compound & space group & case & functional & remark & surface energy [J m-2] \\
\hline
Fe$_3$GaAl$_2$ (11-20) surface & P6$_3$/mmc & - & r2SCAN & - & 1.75 \\
Nb$_3$N (101) surface & Pnma & - & r2SCAN & - & 2.51 \\
Cr3Si-type V$_3$As (211) surface & - & - & r2SCAN & - & 2.34 \\
Sc$_6$As$_5$S (131) surface & C2/m & - & r2SCAN & - & 0.71 \\
NbP (20-21) surface & P-6m2 & - & r2SCAN+rVV10 & - & 2.59 \\
NiSnO$_3$ (10-14) surface & R-3 & - & r2SCAN+U & - & 1.26 \\
Ta$_2$Au (310) surface & P4$_2$/mnm & - & r2SCAN & - & 2.41 \\
Ni6Cd2CN & P4/mmm & (112) surface, no spin & r2SCAN & - & 1.78 \\
ordered Ta$_{0.5}$Nb$_{0.5}$O$_2$ (310) surface & I4$_1$ & - & r2SCAN & - & 1.37 \\
PbIBr (101) surface & Pnma & - & r2SCAN+rVV10 & - & 0.21 \\
Ta$_{18}$PtGe$_{11}$ (001) surface & C2 & - & r2SCAN & - & 1.92 \\
Zr$_3$As (101) surface & P4$_2$/n & - & r2SCAN & - & 1.77 \\
U$_2$ScNi$_9$ (11-26) surface & R3m & - & r2SCAN & - & 2.03 \\
VPt$_8$ (211) surface & I4/mmm & - & r2SCAN & - & 2.10 \\
CaZrMo(PO4)3 & R3c & (11-26) surface & r2SCAN+U & perhaps lowered by a distortion & 1.03 \\
Ag$_2$Al$_2$Te$_3$S (101) surface & C2 & - & r2SCAN+rVV10 & - & 0.47 \\